Computed values

Compound	Space group	Theory	Calculated band gap [eV]
rorisite (CaFCl)	P4/nmm, #129	HSE06	7.30